First-principles data

[RPBE-D3//r²SCAN+rVV10] TiCl₄/AlN(101̄0) with Al–F capping on every top Al and N–H capping on every top N, associative (non-dissociative) adsorption at 1.08 nm⁻² (remark: not checked against measurements): adsorption energy (negative if bound) = -0.56 eV
[harmonic transition-state theory on RPBE//rev-vdW-DF2] AlHCl(a) → AlH(a) + Cl(a) on the Ni(111) facet: log10 of the forward rate constant in s⁻¹ (200 °C) = 10.7, log10 of the forward rate constant in s⁻¹ (300 °C) = 11.0, log10 of the forward rate constant in s⁻¹ (400 °C) = 11.2, log10 of the backward rate constant in s⁻¹ (300 °C, per site at unit coverages) = 11.1
[r²SCAN on HSE06 geometries] low quartz (silicon(IV) oxide), platinum interstitial, charge -1, spin 1/2, about C1 symmetry, nucleus: O with 2 Si at 1.60 to 1.86 Å and 1 Pt at 2.35 Å, 2.35 Å from the atom with the most spin (remark: this charge is never the stable one): quadrupole coupling eQVzz/h of ¹⁷O = 3.94 MHz, net spin on the atom (in its Voronoi cell) = 0.194 electrons
[GGA-PBEsol] LuPdAl in P-62m, r2SCAN structure: product ρλ of resistivity and mean free path (constant mean free path, along a) = 18.8 ×10⁻¹⁶ Ω m², product ρλ of resistivity and mean free path (constant mean free path, along c) = 7.85 ×10⁻¹⁶ Ω m², product ρλ of resistivity and mean free path (constant mean free path, from the conductivity's mean over directions) = 12.8 ×10⁻¹⁶ Ω m²